Calculated properties

HfTe5 (Cmcm, #63) | HSE06 with spin–orbit coupling | σ/τ at zero doping and T = 600 K 5.5 ×10¹⁸ per Ω m s | σ/τ at zero doping and T = 900 K 14 ×10¹⁸ per Ω m s
InVCl4 (C2/c, #15) | r2SCAN with spin–orbit coupling | μ_orb of V (spins ∥ [3 0 −1]) -0.037 μB
I-42d magnesium germanium arsenide (001)/P-4m2 AlInAs2(001) [zincblende (100)] heterojunction | r2SCAN+rVV10 (remark: not checked against measurements) | barrier height for holes going from the film to the substrate 0.01 eV | barrier height for electrons going from the substrate to the film 0.09 eV
Sr3Mn4O12 (P-3m1, #164) | HSE06 | calculated E_gap 0.2 eV